Q: What does LAK on r2SCAN geometries give for an O atom (bonded to 1 Ga and 2 Zn; 3.25 Å from the defect) at an O vacancy (charge 0; the missing O was bonded to 1 Ga and 2 Zn; nearest metals Zn at 1.5 Å, Ga at 1.6 Å, Zn at 1.8 Å, Zn at 3.4 Å and In at 3.6 Å) in amorphous InGaZnO_x (In/Ga/Zn molar ratio 1/1/4) (remark: such values missed their lab check; a learned potential made the glass)?
A: The ¹⁷O quadrupolar coupling constant C_Q is 5.14 MHz.

Q: What does BEEF-vdW on rescaled rev-vdW-DF2 geometries give for Hf in place of one Si atom 0.5 Å below the Si-terminated tetragonal WSi2(112) surface (remark: the same calculation in rev-vdW-DF2 missed its lab check on pure metals)?
A: The substitution energy of Hf for Si relative to bulk Hf and bulk Si is 0.06 eV and the energy of the impurity at this site relative to the same kind of site 4.4 Å deep (negative means more stable here) is -1.25 eV.

Q: What does scalar-relativistic r2SCAN give for a pair of neutral Sr and Pd atoms in vacuum (lowest electronic state found, positive if the Pd end is positive)?
A: The dipole moment at a separation of 0.7 Å is -4.71 D, the dipole moment at a separation of 0.8 Å is -3.15 D, the dipole moment at a separation of 0.9 Å is -3.17 D, the dipole moment at a separation of 1 Å is -3.77 D, the dipole moment at a separation of 1.1 Å is -4.35 D and the dipole moment at a separation of 1.2 Å is -4.74 D.

Q: What does r2SCAN+rVV10 give for a 180°-twisted (antiparallel) SnS₂ bilayer whose stacking slides from AbC AcB to AbC BaC (under a vertical pressure of 1 GPa, sites lettered from the bottom, anions in capitals) (remark: not checked against measurements)?
A: The lattice constant set equal to that of the freestanding monolayer is 3.655 Å, the Δ(V_vac,top − V_vac,bottom) is -28.3 mV, the switchable 2D polarization (half the absolute change in out-of-plane dipole moment per unit area) is 0.125 pC/m, the barrier height along the sliding path is 25.48 meV per unit cell, the interlayer sliding barrier per unit area is 2.203 meV Å⁻² and the maximum interlayer shear stress is 527 MPa.

Task: estimate the harmonic transition-state theory on r2SCAN+rVV10//rev-vdW-DF2 result for Mo(C₆H₆)₂* → Mo(C₆H₆)* + C₆H₆* on NH/Mo(110) (NH precoverage = 4.6 nm⁻²) (1.75 nm² cell) (remark: the same calculation in rev-vdW-DF2 missed its lab check on clean surfaces' barriers; any barrier to entering the layer is left out; the saddle is mainly another motion than the bond's breaking; may be too fast, as any rise to the separated fragments isn't counted).
Answer: log10 of the reactive sticking coefficient at 300 °C, neglecting site blocking by the layer -0.1

Task: estimate the scalar-relativistic ωB97M-V result for a pair of neutral Mo and Ir atoms in vacuum (lowest electronic state found, relative to the separate atoms) (remark: not checked against measurements; lacks spin-orbit coupling, which matters here).
Answer: interatomic potential at 1.8 Å -0.534 eV and interatomic potential at 2 Å -2.326 eV

Q: What does HSE06 ΔSCF on r2SCAN+rVV10 geometries give for a C atom (in C8H8O2Ru; bonded to 2 H and 2 C; one of 2 alike) of the adsorbed product of the step Ru(chd)(CO)3 → Ru(chd)(CO)2* + CO (chd = 1,3-cyclohexadiene) on β-Si₃N₄(0001) surface with 6.0 NH₂ and 6.0 NH groups per nm² (coverage 0.67 per nm²) (remark: not checked against measurements; the product may have lower forms)?
A: The core-level C 1s binding-energy shift (relative to C bonded to 2 H and 2 C in gaseous Ru(chd)(CO)3) is -1.88 eV.

Q: What does LAK on r2SCAN geometries give for a Zn atom (neighbours O at 1.98, 1.99, 2.02 and 2.09 Å; nearest metal Ga at 2.98 Å; 4.38 Å from the defect) at an O vacancy (charge +1; the missing O was bonded to 4 Zn; nearest metals Zn at 1.9 Å, Zn at 1.9 Å, Zn at 2.1 Å, Zn at 2.8 Å and Ga at 3.3 Å) in amorphous gallium-zinc oxide (1:1 Ga:Zn) (remark: a learned potential made the glass; this form is never the stable one in HSE06)?
A: The integrated s spin density within the atom's PAW sphere is 0.003 electrons, the p spin population ρ_p inside the atom's PAW sphere is 0.001 electrons and the d spin density integrated over the atom's PAW sphere is 0.002 electrons.

Task: estimate the DD-RSH-CAM result for a Ni interstitial (Niᵢ) in cubic perovskite strontium titanate (remark: a lower state may be missing; this method missed its lab check on levels).
Answer: PL band width W(300 K) for hole capture by the +1 state 0.81 eV

Q: What does transition-state theory on optB88-vdW//r2SCAN+rVV10 give for the reaction [C2H5O]* + Hf(NEtMe)4 → NEtMe* + [C2H5O]Hf(NEtMe)3 (Hf(NEtMe)4 = tetrakis(ethylmethylamido)hafnium) at a full inhibitor layer of ethanol (bound by EtOH → C2H5O* + ½ H2; 5.7 per nm²), less one molecule per cell, on clean (0001) facet of Ru (1.57 nm² cell, gas at 10 Pa) (remark: not checked against measurements; an unconfirmed saddle; the top may be a constrained point on the way into the layer; with estimated vibrations)?
A: The log10 of the forward rate constant from the adsorbed state (s⁻¹) at 250 °C is -4.8.

Q: What does r2SCAN+rVV10 give for a Cl atom (in Cl5Si2; bonded to Si; one of 4 alike) of reacted Si2Cl6 (split into Cl5Si2 (on O and Zn) and Cl (on Ga)) on clean amorphous InGaZnO₄ surface (coverage 0.86 per nm²) (remark: one small patch, and a learned potential made the glass; other products may be lower)?
A: The Cl–Si bond length is 2.06 Å and the perpendicular height above the outermost heavy atom of the adsorbate-free substrate is 0.7 Å.

Q: What does transition-state theory with Eckart tunneling on PBE0-D3(BJ)//ωB97X-D3(BJ) give for the gas-phase ligand exchange SiH2Cl2 + SiH3N(CH3)2 → SiHCl2N(CH3)2 + SiH4 (remark: not checked against measurements; part of the path wasn't followed, so the barrier may be higher)?
A: The log10 k_HPL at 100 °C (k in cm³/molecule/s) is -24.7, the log10 k_HPL at 200 °C (k in cm³/molecule/s) is -22.8, the log10 k_HPL at 300 °C (k in cm³/molecule/s) is -21.5 and the log10 k_HPL at 400 °C (k in cm³/molecule/s) is -20.6.

Task: estimate the optB88-vdW//r2SCAN+rVV10 result for MoCl5 adsorbed on a full inhibitor layer of benzotriazole (bound by benzotriazole → C6H4N3* + ½ H2; 5.0 per nm²) on bare TiN(100) surface (1.78 nm² cell) (remark: not checked against measurements; its electronic state is in doubt; the adsorbed precursor is ionized, so this holds only at about one per cell).
Answer: ΔE_ads for the molecularly adsorbed state (negative = stable) -1.20 eV

Task: estimate the PBEsol result for a single rhodium adatom on rhodium (111) with titanium on a quarter of the top-layer lattice sites (remark: not checked against measurements; the added element's arrangement is assumed).
Answer: hopping diffusion barrier E_hop along the lowest-barrier direction 0.487 eV

Task: estimate the ωB97M-V/C-PCM//B3LYP-D4 result for the aqueous cleavage of the Si-O bond of Si(OH)2F-OSi(OH)3 (a cluster model of SiO2) by water (helped by NH4⁺) (3 further explicit waters, etchant at 1 mol/L, associative path) (remark: this method missed its lab check; in ωB97M-V/SMD it lies below a neighboring minimum, so is no barrier from that side).
Answer: G(TS4) − G(separated reactants) for Si-O cleavage at 25 °C 53.6 kJ/mol

Task: estimate the HSE06 on r2SCAN geometries result for an O atom (bonded to 4 In; 3.76 Å from the defect) at an O vacancy holding two H (charge 0; as two H on metals; the missing O was bonded to 1 In and 2 Zn; nearest metals Zn at 2.2 Å, In at 2.2 Å, Zn at 2.4 Å, In at 2.9 Å and Zn at 3.2 Å) in amorphous InGaZnO_x (In/Ga/Zn molar ratio 2/1/3) (remark: such values missed their lab check; a learned potential made the glass).
Answer: ¹⁷O quadrupolar coupling constant C_Q -1.85 MHz

Task: estimate the HSE06 ΔSCF result for a Si atom (bonded to 3 Si at 2.32 to 2.38 Å and 1 Ge at 2.41 Å; 1.8 Å into the Si0.75Ge0.25 from the Si0.75Ge0.25/SiO2 interface at the channel's lower face) in a stack of HfO₂/SiO₂ on strained Si₀.₇₅Ge₀.₂₅(001) lattice-matched in plane to Si (remark: atoms' shifts narrowly missed their lab check; one small model of the interface; the alloy is an ordered stand-in; the frozen core made Si's shifts 12% too large in test molecules).
Answer: Si 2p binding energy shift relative to the average inside the Si₀.₇₅Ge₀.₂₅ layer -0.18 eV

Task: estimate the r²SCAN result for Cl substituting for Co at the coincidence interface of Si-terminated CoSi2(111) with N-terminated WC-type TaN(0001) (substituting for Co 1.9 Å from the interface plane, one solute atom per 0.86 nm², matched at 7:12 surface cells, rotated by 10.9°, TaN strained by -2.2% and -2.2%) (remark: not checked against measurements; an idealized interface, with no sites tried inside the TaN; a lower structure may exist; the clean interface may be only metastable).
Answer: segregation energy relative to a substitutional site in bulk CoSi₂ (negative = favorable segregation) -1.59 eV

Q: What does BEEF-vdW on rev-vdW-DF2 geometries give for an ordered monolayer of the phosphonic acid C8H19O3P (R-PO(OH)2 → RPO3H* + ½ H2, R = octyl) on clean Ir(111) single-crystal surface (3.93 molecules per nm², 1 per cell) (remark: not checked against measurements)?
A: The work function of the bare surface is 5.71 eV.

Task: estimate the rev-vdW-DF2//r2SCAN+rVV10 result for TiI₄ adsorbate on dimerized Si₀.₅Ge₀.₅(100), 2×1 reconstruction, every dimer atom carrying exactly one H (coverage 0.82 per nm², intact) (remark: not checked against measurements; one random arrangement of the alloy).
Answer: binding energy to the surface (negative if bound) -0.46 eV

Task: estimate the a collision-limit estimate on ωB97M(2)//PBE0-D3(BJ) result for the gas-phase reaction Mn(iPr-fmd)2 → Mn(iPr-fmd) + iPr-fmd (iPr-fmd: N,N'-diisopropylformamidinato) (remark: not checked against measurements).
Answer: log10 of the upper limit to the high-pressure-limit rate constant (s⁻¹) at 200 °C -22.8, log10 of the upper limit to the high-pressure-limit rate constant (s⁻¹) at 300 °C -15.1 and log10 of the upper limit to the high-pressure-limit rate constant (s⁻¹) at 400 °C -9.7

Q: What does PBEsol on HSE06 geometries give for the model's 2 In atoms bonded to two P, one H and one O in the InP in a stack of In-terminated InP(001)/Al₂O₃ heterostructure (remark: atoms' shifts narrowly missed their lab check; one small model of the interface)?
A: The ⟨ΔE_B⟩ of In 3d (initial state, zero at the mean line inside the InP) is -0.49 eV, the lowest initial-state In 3d BE shift with respect to the average line position in the InP interior is -0.66 eV and the maximum initial-state chemical shift of the In 3d binding energy from its average inside the InP is -0.33 eV.

Q: What does PBEsol on HSE06 geometries give for the Ti–O complex (Ti(In)–Oᵢ) in bixbyite indium oxide (space group #206) (charge 0, spin 1/2, on the In site with 6 O at a mean 2.19 Å, about C1 symmetry, nucleus: Ti with 7 O at 1.85 to 2.23 Å, part of the defect, 1.85 Å from the atom with the most spin) (remark: this charge is never the stable one)?
A: The N↑ − N↓ in the atom's Voronoi cell is -0.036 electrons.

Q: What does RPBE ΔSCF on r2SCAN+rVV10 geometries give for a surface Co atom (bonded to 9 Co, and to C of the adsorbate; 0.1 Å above the adsorbate-free surface's top heavy atom; one of 3 alike) beside reacted AlMe2Cl (split into CH3Al (on Co), CH3 (on Co) and Cl (on Co)) on uncovered (0001) face of cobalt (coverage 1.19 per nm²) (remark: its lab check passed, but had no case like this; other products may be lower; about the mean of a spin-split line)?
A: The Co 2p3/2 CLS relative to the substrate component is -0.12 eV.